First-principles data

We ran WC on Hf6VAs2 (P-62m) (remark: doubtful: it includes the strain energy of another functional's geometry) and found that its E_form is -0.53 eV/atom. When Ca4In3 (R-3) is calculated with HSE, the DOS within ~0.4 eV of EF is 0.397 states/eV per atom. When the (11-20) surface plane of TaMoN2 (P-6m2) (7.2 Å film) is calculated with r²SCAN, the DOS within ~0.2 eV of EF is 0.531 states/eV per atom. When LaCN2F (P21/m) is calculated with HSE, the atomic volume is 13.5 Å³/atom. When the (100) surface plane of CsKS (P4/nmm) (12.6 Å film) is calculated with HSEsol, the electron affinity (EA) is 1.05 eV. When a K atom occupying a Ba lattice site (K_Ba) (6-fold site) in Ba2Ca2PBiO (I4mm) (1 in 10) is calculated with r²SCAN (remark: doubtful), the substitution energy E_sub is 1.69 eV. We ran GGA-PBEsol on BaSrScBiO6 (R3) and found that its D_calc is 6.726 g/cm³, its avg. NN distance rNN is 2.195 Å, its a is 5.873 Å, its c is 14.25 Å, its average distance between Ba and its 12 nearest neighbours is 2.940 Å and its average distance between Sr and its 12 nearest neighbours is 2.933 Å. We ran BEEF-vdW on YZnGa5 (P4/mmm) and found that its DOS within ~0.4 eV of EF is 0.350 states/eV per atom. We ran LMBJ on MgPbSSe (C2/m) and found that its calculated E_gap is 1.58 eV. We ran r²SCAN on a neutral As vacancy in In3GaN2As2 (Amm2) (32-atom cell, from the pure elements) and found that its defect formation enthalpy ΔHf is 0.72 eV. We ran GGA-PBEsol on TiCr2Pt9 (P4/mmm) and found that its DOS within ~0.4 eV of EF is 0.865 states/eV per atom, its spin polarisation of the electronic states near the Fermi level is 52.94 % and its highest spin magnetic moment among all atomic sites is 2.830 μ_B. We ran r²SCAN+SOC on the (100) surface plane of SrIrBN (P4/nmm) (9.4 Å film) (remark: doubtful: it includes the strain energy of another functional's geometry) and found that its γ_surf is 1.63 J/m^2.